{"formula": "V5Au (100)", "sg": "Cmmm, No. 65", "case": "film thickness 4.4 Å", "xc": "WC", "density of states within about 0.2 eV of the Fermi energy [states/eV per atom]": 1.283}
{"formula": "Al2NP", "sg": "Pmn2_1, No. 31", "case": "neutral H(i) center, 32-atom supercell", "xc": "DSH", "calculated E_LUMO − E_HOMO [eV]": 0.000}
{"formula": "W2IrRh (100)", "sg": "I4/mmm, No. 139", "case": "film thickness 9.7 Å", "xc": "r²SCAN+D3(BJ)", "density of states within about 0.2 eV of the Fermi energy [states/eV per atom]": 0.728}
{"formula": "La2ZnVO6", "sg": "R-3, No. 148", "case": "Al(Zn) center, on 1 of 4 sublattice sites", "xc": "r²SCAN+D3(BJ)-ATM", "total magnetic moment per cell [Bohr magnetons]": 5, "highest spin moment of any atom [Bohr magnetons]": 1.083}
{"formula": "Y3Pt2AuZn3", "sg": "P31m", "case": "Ni substituting for Pt, 1 in 6", "xc": "r²SCAN-L", "remark": "doubtful: it includes the strain energy of another functional's geometry", "energy of substitution [eV]": 1.73}
{"formula": "Zn3CdTa2N6", "sg": "C2", "xc": "GGA-PBEsol", "mean clamped-ion dielectric constant": 8.942, "long-wavelength index of refraction (isotropic average)": 2.990}
{"formula": "Pt3Ge2Si2", "sg": "P-1, No. 2", "case": "In(Ge) center, on 1 of 10 sublattice sites", "xc": "GGA-PBEsol", "energy of substitution [eV]": 0.44}
{"formula": "K2AuCoO4 (010)", "sg": "Amm2, No. 38", "case": "film thickness 8.8 Å", "xc": "HSE", "VBM depth below vacuum [eV]": 4.78}
{"formula": "Pd6SnSb2", "sg": "P-62m, No. 189", "xc": "GGA-PBEsol", "density of states within about 0.2 eV of the Fermi energy [states/eV per atom]": 0.350}
{"formula": "Cs2InBr5", "sg": "P4/mmm, No. 123", "xc": "PBEsol+D3", "C44 [GPa]": 6.07, "ν_VRH": 0.308, "aggregate compressional wave velocity VP [km/s]": 2.425, "polycrystalline shear wave velocity [km/s]": 1.278, "Debye temperature (elastic) [K]": 125.7}
{"formula": "Cu2CdSiS3Se (010)", "sg": "Cm, No. 8", "case": "film thickness 15.5 Å", "xc": "r²SCAN", "surface energy σ [J/m²]": 0.59}
{"formula": "ordered MoS0.5Te1.5", "sg": "P3m1, No. 156", "case": "neutral V(Te) center (site 4 of 6), 36-atom supercell", "xc": "r²SCAN+rVV10", "remark": "doubtful", "total magnetic moment per cell [Bohr magnetons]": 0.125, "highest spin moment of any atom [Bohr magnetons]": 0.042}
{"formula": "Fe4Co3Pd (100)", "sg": "I4/mmm, No. 139", "case": "film thickness 3.8 Å", "xc": "HISS", "magnetic moment [μ_B/atom]": 2.38}
{"formula": "In3Te (001)", "sg": "Pnma, No. 62", "case": "film thickness 16.1 Å", "xc": "GGA-PBEsol", "surface energy σ [J/m²]": 0.31}
{"formula": "CuC2N3", "sg": "Cmcm, No. 63", "case": "Ru(Cu) center, on 1 of 6 sublattice sites", "xc": "SCAN+rVV10", "total magnetic moment per cell [Bohr magnetons]": 3, "highest spin moment of any atom [Bohr magnetons]": 2.361}
{"formula": "Sc3CoIn", "sg": "P63/mmc", "case": "Rh substituting for Co, 1 in 6", "xc": "LDA", "remark": "doubtful: it includes the strain energy of another functional's geometry", "energy of substitution [eV]": -0.57}
{"formula": "SrPdAgSi2", "sg": "I-4m2", "case": "(100) surface, 4.3 Å film", "xc": "r²SCAN", "average nearest-neighbor distance [Å]": 2.519, "slab thickness between the outermost nuclei [Å]": 2.929, "shortest nearest-neighbor distance [Å]": 2.323}
{"formula": "ordered Hf0.8Ti0.2S0.8Se1.2", "sg": "P3m1, No. 156", "case": "neutral V(Hf) center (site 4 of 4), relative to the pure elements, supercell of 45 atoms", "xc": "SevenNet-l3i5+D3(BJ) (machine-learned potential)", "defect formation enthalpy ΔHf [eV]": 7.59}
{"formula": "InBiS2 (010)", "sg": "C2/m, No. 12", "case": "film thickness 5.6 Å", "xc": "LDA", "VBM depth below vacuum [eV]": 5.32}
{"formula": "La3Rh2In3", "sg": "P31m, No. 157", "case": "Cd(In) center, on 1 of 9 sublattice sites", "xc": "HSE", "density of states within about 0.4 eV of the Fermi energy [states/eV per atom]": 0.575}
{"formula": "Ga2AlN3", "sg": "P-4m2, No. 115", "case": "neutral V(Ga) center (site 3 of 3), relative to the pure elements, supercell of 48 atoms", "xc": "OFR2", "remark": "doubtful: it includes the strain energy of another functional's geometry", "defect formation enthalpy ΔHf [eV]": 7.11}
{"formula": "GaFeN2", "sg": "P-4m2, No. 115", "xc": "r²SCAN", "remark": "doubtful: a missing or small moment may come from starting with too little spin, or none", "density of states within about 0.4 eV of the Fermi energy [states/eV per atom]": 0.490}
{"formula": "La2Pd4Al3Si", "sg": "P-4m2", "case": "neutral Al-on-La antisite, 30-atom cell", "xc": "GAM", "density of states within about 0.4 eV of the Fermi energy [states/eV per atom]": 0.633}
{"formula": "MgAg6Al", "sg": "P-6m2, No. 187", "case": "neutral V(Ag) center (site 2 of 2), 24-atom supercell", "xc": "r²SCAN+rVV10", "remark": "doubtful", "density of states within about 0.4 eV of the Fermi energy [states/eV per atom]": 0.309}